DFT results

Ni2MgGd2 (P4/mbm, tetragonal) by r2SCAN → mass per unit volume 7.40 g/cm^3, DOS at the Fermi level 0.72 per eV per atom
Li2UO4 (lithium monouranate) (Cmce, orthorhombic) by r2SCAN → mean specific surface energy of the Wulff polyhedron 0.69 J/m2, relative area of the most exposed facet family in the Wulff construction 50 %, equilibrium crystal shape (ECS) flatness 1.57, particle elongation (Gibbs–Wulff construction) 1.08, sphericity (Wulff construction) 0.87, formation energy of a 5-nanometer particle -2.832 eV atom⁻¹
HfO2: polar orthorhombic HfO2 with 3 O removed, in charge state +2, structure e2a57e by r2SCAN → energy referenced to the starting point 0.12 eV
Zn4Au4PdMg (R-3m, rhombohedral) by r2SCAN → E_f -0.4 eV atom⁻¹
HgCs2F4 (I4/mmm, tetragonal) by r²SCAN+rVV10 → mean atomic volume 22 Å³ per atom
TaRhBa2O6 (Fm-3m, cubic) by Slack's formula on r²SCAN's elastic constants → lattice thermal conductivity at 300 K from the Slack model 18.0 W m⁻¹ K⁻¹
Nb2Se (P4/nmm, tetragonal) by optB86b-vdW → energy of exfoliation 34.1 meV Å⁻²
Pt4LaCs (R-3m, rhombohedral), (0001) face by r²SCAN+rVV10 → surface energy γ 0.5 J/m2
Sr3NTe (Pm-3m, cubic) by r²SCAN+rVV10 → E_f -1.1 eV atom⁻¹
KCoO2 (P4/nmm) by r²SCAN+U → E_f -1.4 eV atom⁻¹
a hole in MgO by PBEsol+U → energy lowering from the delocalized to the self-trapped state 0.254 eV, activation barrier for site-to-site hopping 0.370 eV, vertical trap depth 1.84 eV
Sn in Ag at 110 °C by LDA → relaxation volume per solute atom 5.85 Å3, attempt frequency Γ0 2.29 THz, impurity diffusion activation energy 1.66 eV, base-10 logarithm of the solute diffusivity D in cm²/s -23.74